First-principles data

Compound  Symmetry  Method  Result
rhombohedral Cl18KNb6U  R3  r2SCAN+U  mean Bader effective charge QB of K 0.91 e; mean Bader effective charge QB of U 2.16 e; mean Bader effective charge QB of Nb 1.39 e; mean Bader effective charge QB of Cl -0.63 e
rhombohedral CaS8Zr4  R-3m  r2SCAN  mean Bader effective charge QB of Ca 1.53 e; mean Bader effective charge QB of Zr 2.08 e; mean Bader effective charge QB of S -1.23 e
tetragonal AlNi6Zr  P4/mmm  r2SCAN  mean Bader effective charge QB of Zr 1.58 e; mean Bader effective charge QB of Ni -0.59 e; mean Bader effective charge QB of Al 1.98 e
tetragonal AgGe2Y  P4/mmm  r2SCAN  mean Bader effective charge QB of Y 1.62 e; mean Bader effective charge QB of Ag -0.32 e; mean Bader effective charge QB of Ge -0.65 e
CaMgPd6  P4/mmm  r2SCAN  mean Bader effective charge QB of Ca 1.33 e; mean Bader effective charge QB of Mg 1.62 e; mean Bader effective charge QB of Pd -0.49 e
tetragonal AgF4Rb  I4/mcm  r2SCAN  mean Bader effective charge QB of Rb 0.93 e; mean Bader effective charge QB of Ag 1.53 e; mean Bader effective charge QB of F -0.61 e
monoclinic Ca3CoGa3  C2/m  r2SCAN  mean Bader effective charge QB of Ca 1.33 e; mean Bader effective charge QB of Co -0.62 e; mean Bader effective charge QB of Ga -1.13 e
orthorhombic BaNiO6Se2  Pnma  r2SCAN+U  mean Bader effective charge QB of Ba 1.69 e; mean Bader effective charge QB of Ni 1.38 e; mean Bader effective charge QB of Se 2.00 e; mean Bader effective charge QB of O -1.18 e